Computed values

calcium nickel oxide CaNiO₂ in R3̄m by HSE → calculated band gap 5.15 eV
Hg4Sn23 in I-43m by HSE → calculated band gap 1.13 eV
HfSeS₂ in P2₁/m by TASK → calculated band gap 1.41 eV
beryllium tin antimonide BeSnSb₂ in P4̄m2 by HSE → calculated band gap 0.00 eV